Calculated properties

- NaSr2CuTi2Ta2O12 in P4_2/n: r2SCAN meta-GGA volume per atom 12 Å^3/atom
- BaO(100) (Fm-3m) with a ZrO2(100) (P4_2/nmc) overlayer, lattice match 2: r2SCAN+rVV10 with HSE06 band edges valence band offset of ZrO2 with respect to BaO -0.876 eV, conduction band offset of ZrO2 with respect to BaO 1.59 eV
- P4/mbm Mo3B2(201) on I-42d CuAlTe2(110): r2SCAN+rVV10 (remark: this method failed a lab check: work of separation) separation work 1.74 J/m^2
- Cu2HgSiS4(010) (Pmn2_1) with a ZnS(10-10) (P6_3mc) [4H polytype] overlayer: r2SCAN+rVV10 with HSE06 band edges valence band offset of ZnS with respect to Cu2HgSiS4 -0.609 eV, conduction band offset of ZnS with respect to Cu2HgSiS4 1.19 eV
- Sc3Ti2Ta2AlB8C2 in P-6m2: r2SCAN+rVV10 calculated VBM–CBM gap 0.0 eV
- ScNbO4(010) (P2/c) with a ZnWO4(010) (P2/c) overlayer: r2SCAN+rVV10 with HSE06 band edges valence band offset of ZnWO4 with respect to ScNbO4 -0.159 eV, conduction band offset of ZnWO4 with respect to ScNbO4 -0.947 eV
- Ta4CN in P312: r2SCAN+rVV10 net magnetization 0.0 μB per atom
- 1L PtTe2 supported on NiSi2(110): r2SCAN+rVV10 with HSE06 band edges (remark: this method failed a lab check: a barrier's change between two contacts, against spectra) n-type barrier height 0.817 eV, p-type barrier height -0.166 eV